DFT results

1. tetragonal Ti<sub>2</sub>FeRh<sub>5</sub>B<sub>2</sub> (P4/mbm), neutral antisite B on the Fe sublattice, 40-atom supercell, elemental reference states: PET-OMat-S (machine-learned potential) formation energy -0.32 eV
2. trigonal Zr<sub>6</sub>NO (P-31c), neutral N-site vacancy, 32-atom supercell, elemental reference states: r2SCAN formation energy 4.14 eV
3. tetragonal LiAgAl<sub>2</sub>S<sub>4</sub> (I-4), Sb substituting for S, on 1 of 16 sublattice sites: r2SCAN calculated widest gap near the Fermi level 1.487 eV, calculated gap between filled and empty levels 0.479 eV
4. MnAu5In (P4/mmm): PBEsol+DMFT largest lasting moment of a d shell in the paramagnet 3.920 μB, largest instantaneous moment of a d shell 3.990 μB
5. (10-10)-oriented trigonal CoPt<sub>2</sub>Ni<sub>3</sub> surface (P-3m1), 9.1 Å thin film: LDA density of states within about 0.2 eV of the Fermi level 1.524 states/eV per atom, spin polarisation near the Fermi level -68.71 %, largest spin moment on one atom 1.979 μB
6. cubic FeNbF<sub>6</sub> (Fm-3m), neutral Nb-site vacancy, supercell of 32 atoms: r2SCAN density of states within about 0.4 eV of the Fermi level 0.240 states/eV per atom, spin polarisation near the Fermi level -98.07 %, net spin moment of the cell 17 μB
7. (11-20)-oriented trigonal TlCdCrCl<sub>6</sub> surface (P312), 13.0 Å thin film: r2SCAN magnetic moment 0.33 μB/atom
8. cubic Mn<sub>4</sub>InCo<sub>7</sub>Si<sub>4</sub> (Fd-3m), two widely spaced dopants: mBEEF density of states within about 0.4 eV of the Fermi level 0.280 states/eV per atom, spin polarisation near the Fermi level 40.15 %, net spin moment of the cell 43.74 μB, largest spin moment on one atom 3.494 μB
9. NbRhAl<sub>2</sub>, thin film exposing the (110) face, ~8 Å thick, indexed on the ordered crystal's axes: HISS density of states within about 0.2 eV of the Fermi level 0.401 states/eV per atom
10. VSn, thin film exposing the (10-11) face, ~8 Å thick, outermost Sn replaced by In: PBEsol density of states within about 0.2 eV of the Fermi level 0.965 states/eV per atom, spin polarisation near the Fermi level 3.90 %, largest spin moment on one atom 0.647 μB
11. RuCo4Ni (Amm2), (010) surface, 6.3 Å film: MACE-MPA-0 (machine-learned potential) surface energy 2.55 J/m2
12. rhombohedral La<sub>2</sub>SeF<sub>2</sub>Cl<sub>2</sub> (R-3m), atomically thin sheet, 2 ML: HISS electron affinity 3.58 eV
13. La2GaAlSi4 (Amm2): PET-MAD-S 1.6 (machine-learned potential) shear modulus (Hill average) 45.99 GPa, Young's modulus (Hill average) 111.4 GPa, highest zone-centre vibration of the computed cell 344.6 cm⁻¹, energy of mixing from La2GaAl5 and La2GaSi5 in the Amm2 structure -24.39 meV/atom, Poisson's ratio (Hill average) 0.211, longitudinal speed of sound in a polycrystal 5.000 km/s
14. tetragonal La<sub>2</sub>NiIn<sub>10</sub> (I4/mmm), neutral La-site vacancy, 26-atom supercell, elemental reference states: r2SCAN (remark: doubtful) formation energy 2.22 eV
15. monoclinic VMn<sub>2</sub>Se<sub>3</sub> (Pm), Cr substituting for Mn (8-fold site), on 1 of 8 sublattice sites: rVV10 (remark: doubtful: the moment doesn't fit the electron count, so bands are partly filled on this k-mesh) net spin moment of the cell 0.557 μB, largest spin moment on one atom 3.171 μB
16. AgIn<sub>5</sub>, thin film exposing the (010) face, ca. 13 Å thick: optB88-vdW (remark: doubtful) density of states within about 0.2 eV of the Fermi level 0.390 states/eV per atom
17. (010)-oriented monoclinic CdZnSeTe surface (Cc), 8.6 Å thin film: PBEsol surface energy 0.32 J/m2
18. (101)-oriented tetragonal Mg<sub>2</sub>La<sub>3</sub>Ag surface (P4/mmm), 11.0 Å thin film: HSEsol calculated band gap 0.00 eV
19. CdSn3Te4 (P4/mmm): r2SCAN lattice constant a 4.450 Å, lattice constant c 12.59 Å, density 6.519 g/cm³, mean distance to the nearest neighbour 3.107 Å, shortest distance between two atoms 3.085 Å
20. (100)-oriented tetragonal Ag<sub>5</sub>Cu<sub>3</sub> surface (I4mm), 9.9 Å thin film: r2SCAN+SOC density of states within about 0.2 eV of the Fermi level 0.285 states/eV per atom
21. orthorhombic Zr<sub>2</sub>CoNi<sub>2</sub>PdGe<sub>3</sub> (Amm2): HSE06 density of states within about 0.4 eV of the Fermi level 0.427 states/eV per atom
22. (001)-oriented orthorhombic MgScPt surface (Pnma), 8.3 Å thin film: v2-sregTM density of states within about 0.2 eV of the Fermi level 0.659 states/eV per atom
23. trigonal Hf<sub>4</sub>ZrS<sub>2</sub>Se<sub>8</sub> (P3m1), neutral interstitial Zr, supercell of 45 atoms: r2SCAN+D3(BJ)-ATM calculated gap between filled and empty levels 0.000 eV
24. (100)-oriented orthorhombic Ca<sub>2</sub>Al<sub>3</sub> surface (Fdd2), 5.1 Å thin film: LDA work function 2.94 eV
25. monoclinic La<sub>4</sub>N<sub>2</sub>Se<sub>3</sub> (C2/c), Cl substituting for Se (14-fold site), on 1 of 12 sublattice sites: HSE06 calculated widest gap near the Fermi level 2.377 eV, calculated gap between filled and empty levels 0.000 eV
26. monoclinic Ti<sub>4</sub>TaNb<sub>3</sub>C<sub>8</sub> (C2/m), neutral Nb-site vacancy (site 1 of 2), supercell of 48 atoms: HSE06 density of states within about 0.4 eV of the Fermi level 0.180 states/eV per atom
27. La2GaN3 (C2/c), (001) surface, 11.9 Å film: HISS calculated smallest direct gap 2.964 eV
28. orthorhombic MgZnC<sub>2</sub>N<sub>4</sub> (I2<sub>1</sub>2<sub>1</sub>2<sub>1</sub>): PBEsol volume 13.5 Å³/atom
29. monoclinic HfNbV<sub>2</sub>O<sub>8</sub> (Cm): r2SCAN+rVV10 density of states within about 0.4 eV of the Fermi level 0.089 states/eV per atom, spin polarisation near the Fermi level 99.52 %, largest spin moment on one atom 1.298 μB
30. NaBa3Nb2O9 (P-3m1), F substituting for O (next to 2 Nb), 1 in 18: PBEsol substitution energy -3.17 eV
31. NbPd9Al2 (P4/mmm), neutral Pd vacancy (site 2 of 4), 48-atom cell: r2SCAN density of states within about 0.4 eV of the Fermi level 0.390 states/eV per atom
32. monoclinic Y<sub>3</sub>Sc<sub>4</sub>AlN<sub>8</sub> (P2), neutral N-site vacancy (next to 1 Al, 2 Sc and 3 Y), supercell of 32 atoms: r2SCAN mean outward shift of the defect site's first shell of neighbours 0.073 Å, largest shift of a host atom 0.230 Å